Calculated properties

HSE06 run on fcc Fe, substitutional Al impurity, sublattice concentration 1/27 (remark: doubtful: it includes the strain energy of another functional's geometry) finished: substitution energy = -0.45 eV